IrNi2Sc (P4/mmm, tetragonal); r2SCAN; real part of the relative permittivity at 633 nm: 6.4; ε_2 at 633 nm: 27